Calculated properties

An O atom (bonded to 2 In and 2 Zn; 3.24 Å from the defect) at an O vacancy (charge +2; the missing O was bonded to 3 In and 1 Ga; nearest metals Ga at 2.2 Å, In at 2.3 Å, In at 2.4 Å, In at 2.5 Å and Zn at 3.2 Å) in a-InGaZnO (In:Ga:Zn = 3:1:2) was studied in DFT (r2SCAN) (remark: not checked against measurements; a learned potential made the glass; without the cell's charged background, about 0.2 eV higher per unit of positive charge; with the core hole its sign may differ), where its initial-state contribution to the O 1s binding energy shift from the average over O atoms in the defect-free film equals 0.50 eV and its initial-state chemical shift of the O 1s XPS binding energy from the same atom's defect-free value equals 0.11 eV.
An O atom (neighbours Zn at 1.96 Å (which has 4 O), Zn at 2.14 Å (4 O), In at 2.14 Å (6 O), In at 2.21 Å (3 O); 2.95 Å from the defect) at an O vacancy (charge 0; the missing O was bonded to 2 In and 1 Zn; nearest metals In at 1.6 Å, In at 1.9 Å, Zn at 3.4 Å, Zn at 3.4 Å and Zn at 3.5 Å) in underdense amorphous InGaZnO4 of density 5.53 g/cm³ was studied in DFT (r2SCAN) (remark: not checked against measurements; a learned potential made the glass; with the core hole its sign may differ), where its initial-state contribution to the O 1s binding energy shift from the average over O atoms in the defect-free film equals 0.32 eV and its initial-state chemical shift of the O 1s XPS binding energy from the same atom's defect-free value equals 0.73 eV.
An O atom (of a hydroxyl; neighbours Zn at 2.05 Å (which has 5 O), In at 2.24 Å (6 O), Zn at 2.24 Å (4 O); H at 0.972 Å; 0.97 Å from the defect) at interstitial H (charge -1; as a hydroxyl; nearest metals Zn at 2.5 Å, In at 2.6 Å, Zn at 2.6 Å, Zn at 2.9 Å and Zn at 3.0 Å) in a-InGaZnO (In:Ga:Zn = 1:1:2) was studied in DFT (r2SCAN) (remark: not checked against measurements; a learned potential made the glass; it may ionize in a larger cell; metals trap two of the electrons, and in HSE06 such forms are almost never as stable as charge +1; includes a lasting rearrangement of the glass; without the cell's charged background, about 0.2 eV higher per unit of positive charge; with the core hole its sign may differ), where its initial-state contribution to the O 1s binding energy shift from the average over O atoms in the defect-free film equals 0.56 eV and its initial-state chemical shift of the O 1s XPS binding energy from the same atom's defect-free value equals 0.41 eV.
Within DFT (r2SCAN), an O atom (bonded to 1 In, 1 Ga and 1 Zn; 3.00 Å from the defect) at interstitial H (charge -1; as H on metal; nearest metals Zn at 1.7 Å, Ga at 1.7 Å, Zn at 2.3 Å, Zn at 2.7 Å and Ga at 3.1 Å) in a-InGaZnO (In:Ga:Zn = 4:1:1) (remark: not checked against measurements; a learned potential made the glass; usually not the lowest form at this charge; without the cell's charged background, about 0.2 eV higher per unit of positive charge; with the core hole its sign may differ) is found to have an initial-state contribution to the O 1s binding energy shift from the average over O atoms in the defect-free film of -0.05 eV and an initial-state chemical shift of the O 1s XPS binding energy from the same atom's defect-free value of 0.02 eV.
Within DFT (r2SCAN), an O atom (bonded to 3 Ga; 2.88 Å from the defect) at interstitial H (charge +1; as a hydroxyl; nearest metals Ga at 2.4 Å, Ga at 2.5 Å, In at 2.7 Å, Ga at 2.8 Å and Ga at 3.0 Å) in a-InGaO (In:Ga = 1:5) (remark: not checked against measurements; a learned potential made the glass; without the cell's charged background, about 0.2 eV higher per unit of positive charge; with the core hole its sign may differ) is found to have an initial-state contribution to the O 1s binding energy shift from the average over O atoms in the defect-free film of -0.02 eV and an initial-state chemical shift of the O 1s XPS binding energy from the same atom's defect-free value of 0.16 eV.
Within DFT (r2SCAN), an O atom (bonded to 1 In and 3 Ga; 3.93 Å from the defect) at interstitial H (charge +1; as a hydroxyl; nearest metals Ga at 2.5 Å, Ga at 2.6 Å, In at 2.7 Å, Ga at 2.7 Å and In at 2.9 Å) in a-InGaO (In:Ga = 1:2) (remark: not checked against measurements; a learned potential made the glass; includes a lasting rearrangement of the glass; without the cell's charged background, about 0.2 eV higher per unit of positive charge; with the core hole its sign may differ) is found to have an initial-state contribution to the O 1s binding energy shift from the average over O atoms in the defect-free film of 0.61 eV and an initial-state chemical shift of the O 1s XPS binding energy from the same atom's defect-free value of 0.03 eV.
Within DFT (r2SCAN), an O atom (bonded to 3 In and 1 Ga; 3.35 Å from the defect) at interstitial H (charge +1; as a hydroxyl; nearest metals In at 2.5 Å, In at 2.8 Å, In at 2.9 Å, In at 3.1 Å and In at 3.1 Å) in amorphous In-Ga-Zn oxide (In:Ga:Zn = 3:1:1) (remark: not checked against measurements; a learned potential made the glass; without the cell's charged background, about 0.2 eV higher per unit of positive charge; with the core hole its sign may differ) is found to have an initial-state contribution to the O 1s binding energy shift from the average over O atoms in the defect-free film of 0.50 eV and an initial-state chemical shift of the O 1s XPS binding energy from the same atom's defect-free value of 0.20 eV.
An O atom (bonded to 3 In and 1 Zn; 3.27 Å from the defect) at an O vacancy holding one H (charge +1; as H on metal; the missing O was bonded to 4 In; nearest metals In at 2.2 Å, In at 2.2 Å, In at 2.3 Å, In at 2.3 Å and In at 3.4 Å) in a-InGaZnO (In:Ga:Zn = 10:1:1) was studied in DFT (r2SCAN) (remark: not checked against measurements; a learned potential made the glass; without the cell's charged background, about 0.2 eV higher per unit of positive charge; with the core hole its sign may differ), where its initial-state contribution to the O 1s binding energy shift from the average over O atoms in the defect-free film equals 0.13 eV and its initial-state chemical shift of the O 1s XPS binding energy from the same atom's defect-free value equals 0.02 eV.
Within DFT (r2SCAN), an O atom (bonded to 3 Ga; 2.66 Å from the defect) at interstitial H (charge +1; as a hydroxyl; nearest metals Ga at 2.3 Å, Ga at 2.5 Å, Ga at 2.5 Å, In at 2.6 Å and Zn at 3.0 Å) in a-InGaZnO (In:Ga:Zn = 2:2:1) (remark: not checked against measurements; a learned potential made the glass; without the cell's charged background, about 0.2 eV higher per unit of positive charge; with the core hole its sign may differ) is found to have an initial-state contribution to the O 1s binding energy shift from the average over O atoms in the defect-free film of 0.71 eV and an initial-state chemical shift of the O 1s XPS binding energy from the same atom's defect-free value of 0.21 eV.
An O atom (bonded to 2 In and 1 Ga; 3.77 Å from the defect) at an O vacancy (charge +2; the missing O was bonded to 2 In and 1 Ga; nearest metals In at 2.1 Å, In at 2.4 Å, Ga at 2.6 Å, Ga at 3.6 Å and In at 3.7 Å) in a-InGaO (In:Ga = 1:1) was studied in DFT (r2SCAN) (remark: not checked against measurements; a learned potential made the glass; includes a lasting rearrangement of the glass; without the cell's charged background, about 0.2 eV higher per unit of positive charge; with the core hole its sign may differ), where its initial-state contribution to the O 1s binding energy shift from the average over O atoms in the defect-free film equals -0.42 eV and its initial-state chemical shift of the O 1s XPS binding energy from the same atom's defect-free value equals 0.21 eV.
An O atom (bonded to 1 In, 1 Ga and 1 Zn; 3.14 Å from the defect) at interstitial H (charge -1; as a hydroxyl; nearest metals Zn at 2.4 Å, Zn at 2.6 Å, Zn at 2.6 Å, Ga at 2.7 Å and In at 2.7 Å) in a-InGaZnO (In:Ga:Zn = 1:1:4) was studied in DFT (r2SCAN) (remark: not checked against measurements; a learned potential made the glass; the structure isn't a minimum in HSE06; it may ionize in a larger cell; metals trap two of the electrons, and in HSE06 such forms are almost never as stable as charge +1; without the cell's charged background, about 0.2 eV higher per unit of positive charge; with the core hole its sign may differ), where its initial-state contribution to the O 1s binding energy shift from the average over O atoms in the defect-free film equals 0.12 eV and its initial-state chemical shift of the O 1s XPS binding energy from the same atom's defect-free value equals 0.03 eV.
Within DFT (r2SCAN), an O atom (bonded to 4 In; 2.78 Å from the defect) at interstitial H (charge -1; as H on metal; nearest metals In at 1.9 Å, In at 1.9 Å, In at 2.6 Å, In at 2.6 Å and In at 3.8 Å) in amorphous-phase In2O3 (remark: not checked against measurements; a learned potential made the glass; usually not the lowest form at this charge; without the cell's charged background, about 0.2 eV higher per unit of positive charge; with the core hole its sign may differ) is found to have an initial-state contribution to the O 1s binding energy shift from the average over O atoms in the defect-free film of -0.01 eV and an initial-state chemical shift of the O 1s XPS binding energy from the same atom's defect-free value of -0.24 eV.